{"formula": "rhombohedral VTiC2(10-10)", "sg": "#166", "case": "5.2 Å film", "xc": "SevenNet-l3i5 (machine-learned potential)", "surface energy [J/m2]": 3.42}
{"formula": "InGa2AlP4", "sg": "Cm", "case": "(010) surface, 9.8 Å film", "xc": "DFT (PBEsol)", "surface energy [J/m2]": 0.73}
{"formula": "orthorhombic Sn2CuAu(010)", "sg": "#44", "case": "15.7 Å film", "xc": "r2SCAN meta-GGA", "remark": "doubtful: it includes the strain energy of another functional's geometry", "surface energy [J/m2]": 1.07}
{"formula": "FeB-type HfSi", "sg": "Pnma", "case": "(100) surface, 10.3 Å film", "xc": "DFT (PBEsol)", "remark": "doubtful: it includes the strain energy of another functional's geometry", "surface energy [J/m2]": 2.75}
{"formula": "orthorhombic PtCoGeSi(010)", "sg": "#26", "case": "18.1 Å film", "xc": "r2SCAN+rVV10", "remark": "doubtful: it includes the strain energy of another functional's geometry", "surface energy [J/m2]": 2.18}
{"formula": "rutile SnO2", "sg": "P42/mnm", "case": "(100) surface, 4.8 Å film", "xc": "r2SCAN meta-GGA", "surface energy [J/m2]": 1.47}
{"formula": "corundum-type In2O3(10-11)", "case": "9.2 Å film", "xc": "DFT-LDA", "remark": "doubtful: it includes the strain energy of another functional's geometry", "surface energy [J/m2]": 1.70}
{"formula": "tetragonal NbAs(110)", "sg": "#109", "case": "6.1 Å film", "xc": "DFT (PBE)", "remark": "doubtful: it includes the strain energy of another functional's geometry", "surface energy [J/m2]": 1.83}